With DFT-LDA, we obtain for Cu4Cd2Si2Te3Se5 (Cm) (remark: doubtful: it includes the strain energy of another functional's geometry) an enthalpy of mixing ΔH_mix from the Aem2 end members Cu2CdSiTe4 and Cu2CdSiSe4 of 15.34 meV atom⁻¹. With r2SCAN meta-GGA, we obtain for Cu4Cd2Si2TeSe7 (Cm) an enthalpy of mixing ΔH_mix from the Aem2 end members Cu2CdSiTe4 and Cu2CdSiSe4 of 5.444 meV atom⁻¹.